Simulation summary

HSE06-D3(BJ)//r²SCAN+rVV10 run on bare (10-10) surface of GaN, etch step *Ga + *NH2 + HF(g) → *Ga-F + NH3(g) (HF turning NH2 into NH3; once the site has reacted with 2 HF), lateral cell size: 0.99 nm² (remark: not checked against measurements; a better way to the gas may need less) finished: overall barrier (largest rise from any state to a later one, desorption included) = 2.84 eV
rev-vdW-DF2//r²SCAN+rVV10 run on five-coordinate site of α-AlF₃(01-12), ligand transfer F* + SiHCl(CH3)2 → Cl* + SiHF(CH3)2, which hands Cl to a top Al atom (originally bonded to 5 F), in-plane supercell area: 1.92 nm2 (remark: r2SCAN+rVV10 missed its lab check on barriers; the ligand ends on another atom) finished: overall barrier (largest rise from any state to a later one, desorption included) = 0.91 eV
RPBE//r²SCAN+rVV10 run on Ge(100)-(2×1), with one H on each dimer atom, etch step (*Ge)GeF3 + HF(g) + HF(g) → *GeH + GeF4(g) + HF(g) (HF breaking the last Ge-Ge back bond, with a second HF as the proton's relay; once the site has reacted with 2 HF), 1.28 nm² cell (remark: r2SCAN+rVV10 missed its lab check on barriers; a barrierless path may exist; a better way to the gas may need less; other bonds change too; the products lie above the transition state; the saddle covers only part of the step) finished: overall barrier (largest rise from any state to a later one, desorption included) = 1.88 eV
HSE06-D3(BJ)//r²SCAN+rVV10 with a ωB97M-V cluster correction run on α-cristobalite SiO2(101) with 4.9 Si-H per nm², etch step (*O)3SiH + HF(g) + NH3(g) → (*O)2SiHF + *OH + NH3(g) (HF breaking the Si-O back bond, with NH3 as the proton's relay), 1.63 nm² cell (remark: r2SCAN+rVV10 missed its lab check on barriers; a better way to the gas may need less; a higher saddle may lie on the way; the saddle covers only a later part of the step) finished: overall barrier (largest rise from any state to a later one, desorption included) = 0.96 eV
BEEF-vdW on rescaled rev-vdW-DF2 geometries run on S migration (outward) at RuAl(100) (Al termination), 1.4 S nm⁻², initial state: lowest-energy site 2.15–4.3 Å deep, final state: lowest-energy site ≤ 2.15 Å deep (remark: not checked against measurements; the saddle leads to a state with a displaced host atom) finished: overall barrier (without zero-point energy) = 0.68 eV
ωB97M-V//r²SCAN+rVV10 run on chlorine-covered silicon (001) 2×1 surface, reaction SiH4(g) + Cl* → H* + SiH3Cl(g) (exchange with a surface group; the two bonds swap partners) at a surface Ge atom next to Ge, 2.36 nm² simulation cell (remark: not checked against measurements; a higher saddle may lie on the way; includes a rearrangement after desorption; other bonds change too; the saddle covers only a later part of the step) finished: overall barrier (largest rise from any state to a later one, desorption included) = 1.36 eV
HSE06-D3(BJ)//r²SCAN+rVV10 run on hydroxylated ZrO₂ (monoclinic) (-111), 4.5 bridging OH/nm^2, reaction OH* + EtSH → SEt* + H2O (surface group's replacement), 1.33 nm² simulation cell (remark: not checked against measurements; no saddle was found; the barrier from the intact adsorbed state is unknown; the product isn't quite the equation's) finished: overall barrier (largest rise from any state to a later one, desorption included) = 1.02 eV
RPBE on rescaled rev-vdW-DF2 geometries run on C in-diffusion at Si-terminated NiSi₂(111), 2.0 × 10¹⁴ C atoms/cm², migration from the most favorable site no deeper than 2.58 Å to the most favorable one 2.58–5.16 Å deep (remark: not checked against measurements) finished: overall barrier (without zero-point energy) = 0.91 eV
RPBE//r²SCAN+rVV10 run on fluorinated wurtzite ZnO(0001), with 5.6 bridging F per nm², etch step *ZnF2 + *O + HF(g) + H2O(g) → *ZnF2-F + *O-H + H2O(g) (HF splitting its H-F bond over ZnF2 and O, with H2O as the proton's relay), in-plane supercell area: 1.08 nm2 (remark: not checked against measurements; a higher saddle may lie on the way; other bonds change too; the barrier may be largely the molecule's release from another site; the polar slab has an unscreened field) finished: overall barrier (largest rise from any state to a later one, desorption included) = 1.41 eV
rev-vdW-DF2//r²SCAN+rVV10 run on Nb(110) with 7.3 F per nm² on its terrace, etch step *NbO + *F → NbOF(g) (the Nb is an adatom, and takes F from the terrace), 1.23 nm² cell (remark: not checked against measurements; its electronic state is in doubt; the open-shell product is less sure) finished: overall barrier (largest rise from any state to a later one, desorption included) = 4.62 eV
r²SCAN+rVV10 on rescaled rev-vdW-DF2 geometries run on outward diffusion of O at the Si-terminated MnP-type RhSi(011) surface, axes b < a < c, 1.3 O atoms/nm², from its most stable site up to 2.15 Å deep to that on the surface (remark: not checked against measurements) finished: overall barrier (without zero-point energy) = 0.92 eV
rev-vdW-DF2 run on inward hopping of C atoms at the CoSi(100) surface with Co/Si termination, 1.3 carbon atoms nm⁻², surface to subsurface (depth ≤ 2.15 Å), most stable site in each region (remark: not checked against measurements) finished: overall barrier (without zero-point energy) = 0.64 eV, zero-point correction to the barrier = -0.03 eV, rate prefactor (300 °C) = 7.2e+12 s⁻¹
BEEF-vdW on rescaled rev-vdW-DF2 geometries run on outward diffusive transport of H at the mixed Al–Ni termination of NiAl(110), H_sub → H_ads at 1.4 atoms nm⁻², minimum-energy sites, subsurface site taken within the first 2.15 Å (remark: not checked against measurements) finished: overall barrier (without zero-point energy) = 0.31 eV
rev-vdW-DF2//r²SCAN+rVV10 run on β-Si3N4(0001) with 6.0 NH2 and 6.0 NH per nm², reaction N-SiH3* + H → N-SiH2* + H2 (hydrogen abstraction by a radical; following N-H* + SiH3(NiPr2) → N-SiH3* + HNiPr2; the grafted Si is bonded to one NH of the surface), 1.50 nm² cell (remark: not checked against measurements; no saddle was found) finished: overall barrier (largest rise from any state to a later one, desorption included) = 0.05 eV
BEEF-vdW on rescaled rev-vdW-DF2 geometries run on H diffusion into the Si-terminated C54-TiSi₂(111) surface, axes a < b < c, the most weakly bound atom of an adsorbed layer of 10.3 H atoms/nm² (7 per cell), with the others left on the surface, from its most stable site up to 2.15 Å deep to that 2.15 to 4.3 Å deep (remark: not checked against measurements; the clean surface is partly reconstructed; the shallow and deep sites lie at nearly one depth; the layer reconstructs the surface, and other reconstructions may be lower) finished: overall barrier (without zero-point energy) = 0.06 eV
RPBE//r²SCAN+rVV10 run on Ir(111), with a quarter layer of O in fcc hollows (2×2), etch step *Ir + *OH + HCl(g) → *Ir-Cl + H2O(g) (HCl turning OH into H2O; once the site has reacted with 1 HCl), 1.02 nm² cell (remark: not checked against measurements; a better way to the gas may need less; no saddle was found) finished: overall barrier (largest rise from any state to a later one, desorption included) = 0.31 eV
rev-vdW-DF2 run on inward diffusion of C at the Rh(100) surface, 1.7 C atoms/nm², from its most stable site on the surface to that up to 2.15 Å deep finished: overall barrier (without zero-point energy) = 1.91 eV, zero-point correction to the barrier = -0.01 eV, rate prefactor (300 °C) = 6.2e+12 s⁻¹
RPBE//r²SCAN+rVV10 run on Si(111), with one H on each top Si atom, etch step (*Si)SiH2(OH) + H(g) → *Si• + SiH3(OH)(g) (H• breaking the last Si-Si back bond), 1.15 nm² cell (remark: r2SCAN+rVV10 missed its lab check on barriers; a state may be no true minimum; no saddle was found; semilocal DFT tends to lower or remove radicals' barriers) finished: overall barrier (largest rise from any state to a later one, desorption included) = 0.00 eV
ωB97M-V//r²SCAN+rVV10 run on hydroxylated monoclinic HfO₂(-111) with 2.3 terminal OH, 2.3 bridging OH and 2.3 H₂O per nm², etch step *Hf + *OH + HF(g) + NH3(g) → *Hf-F + H2O(g) + NH3(g) (HF turning OH into H2O, with NH3 as the proton's relay), in-plane supercell area: 1.31 nm2 (remark: not checked against measurements; a better way to the gas may need less; a higher saddle may lie on the way; the saddle covers only a later part of the step) finished: overall barrier (largest rise from any state to a later one, desorption included) = 1.78 eV
rev-vdW-DF2//r²SCAN+rVV10 run on Re(0001) with 3.8 F/nm² on the terrace, etch step *ReF5 + *F → ReF6(g) (the Re is an adatom, and takes F from the terrace), in-plane supercell area: 1.05 nm2 (remark: not checked against measurements; a higher saddle may lie on the way; the open-shell product is less sure) finished: overall barrier (largest rise from any state to a later one, desorption included) = 2.79 eV
rev-vdW-DF2 run on H in-diffusion at Si-terminated CoSi₂(111), adsorbed hydrogen at 10.1 atoms per nm² (5 per cell), only the most loosely bound atom leaving the adlayer, from its most favorable surface site to its most favorable site at most 2.58 Å below the surface (remark: not checked against measurements; the thin clean slab is slightly more stable with its upper planes slid; the saddle leads to a state with another adatom moved) finished: overall barrier (without zero-point energy) = 1.72 eV
RPBE//r²SCAN+rVV10 run on amorphous AlOF, ligand transfer F* + Sn(acac)2 → acac* + SnF(acac), which hands acac to a top Al atom (originally bonded to 4 F and 2 O), 1.39 nm² cell (remark: r2SCAN+rVV10 missed its lab check on barriers; a lower path may exist; one site of one small amorphous model; the product has a lower form; the saddle covers only part of the step; the saddle may be that of another motion; the starting site has a lower form) finished: overall barrier (largest rise from any state to a later one, desorption included) = 2.67 eV
r²SCAN+rVV10 run on LaF3(0001), ligand transfer F* + SiCl(CH3)3 → Cl* + SiF(CH3)3, which hands Cl to a top La atom (originally bonded to 9 F), 1.33 nm² cell (remark: this method missed its lab check on barriers; includes a rearrangement after desorption) finished: overall barrier (largest rise from any state to a later one, desorption included) = 0.72 eV
RPBE on rescaled rev-vdW-DF2 geometries run on outward diffusion of O at the Si-terminated TaSi2(10-12) surface, 1.0 O atoms/nm², from its most stable site 2.15 to 4.3 Å deep to that up to 2.15 Å deep (remark: not checked against measurements) finished: overall barrier (without zero-point energy) = 0.07 eV
BEEF-vdW on rescaled rev-vdW-DF2 geometries run on outward diffusive transport of O at the mixed Al–Sc termination of Al₃Sc(111), O_sub → O_ads between lowest-energy sites, starting depth ≤ 2.15 Å, weakest-bound of 4 adatoms per cell (4.6 nm⁻²), the rest coadsorbed (remark: not checked against measurements) finished: overall barrier (without zero-point energy) = 0.08 eV
HSE06-D3(BJ)//r²SCAN+rVV10 run on bare anatase TiO₂ (101) slab, etch step *Ti + *OH + HF(g) → *Ti-F + H2O(g) (HF turning OH into H2O; once the site has reacted with 1 HF), in-plane supercell area: 1.16 nm2 (remark: not checked against measurements; a better way to the gas may need less; the barrier may be largely the molecule's release from another site) finished: overall barrier (largest rise from any state to a later one, desorption included) = 0.90 eV
rev-vdW-DF2//r²SCAN+rVV10 run on fluorinated β-Ga₂O₃(010) with 11.6 F/nm², ligand transfer F* + CCl4 → Cl* + CFCl3, which hands Cl to a top Ga atom (originally bonded to 3 F and 2 O), in-plane supercell area: 1.37 nm2 (remark: r2SCAN+rVV10 missed its lab check on barriers; includes a rearrangement after desorption; the saddle may be that of another motion; the surface is metastable, as it has a lower form) finished: overall barrier (largest rise from any state to a later one, desorption included) = 0.41 eV
BEEF-vdW on rescaled rev-vdW-DF2 geometries run on H in-diffusion at Si-terminated IrSi(011), axes b < a < c, the most weakly bound atom of an adsorbed layer of 10.2 H atoms/nm² (8 per cell), with the others left on the surface, from its most stable site up to 2.15 Å deep to that 2.15 to 4.3 Å deep (remark: not checked against measurements; a whole plane shifted sideways, so it may depend on the slab's size) finished: overall barrier (without zero-point energy) = 0.48 eV
rev-vdW-DF2//r²SCAN+rVV10 run on hydroxylated tetragonal SrTiO3(001), SrO-ended, with 3.3 OH that bridge two Sr and 3.3 lattice OH per nm², etch step *Sr + *OH + HF(g) → *Sr-F + H2O(g) (HF turning OH into H2O, with its F going to Sr), 1.21 nm² cell (remark: not checked against measurements; a better way to the gas may need less; no saddle was found; the surface is metastable, as it has a lower form) finished: overall barrier (largest rise from any state to a later one, desorption included) = 1.23 eV
r²SCAN+rVV10 on rescaled rev-vdW-DF2 geometries run on F in-diffusion at Si-terminated Mo₃Si(110), 1.5 fluorine atoms nm⁻², surface to subsurface (depth ≤ 2.15 Å), most stable site in each region (remark: not checked against measurements; the saddle leads to a state with a displaced host atom) finished: overall barrier (without zero-point energy) = 5.64 eV
RPBE on rescaled rev-vdW-DF2 geometries run on O in-diffusion at Al-terminated Al₃Ti(110), 1.4 oxygen atoms nm⁻², surface to subsurface (depth ≤ 2.15 Å), most stable site in each region (remark: not checked against measurements) finished: overall barrier (without zero-point energy) = 1.88 eV
BEEF-vdW on rescaled rev-vdW-DF2 geometries run on outward diffusive transport of F at the mixed Al–Ir termination of IrAl(110), 2.0 F nm⁻², initial state: lowest-energy site 2.15–4.3 Å deep, final state: lowest-energy site ≤ 2.15 Å deep (remark: not checked against measurements) finished: overall barrier (without zero-point energy) = 0.04 eV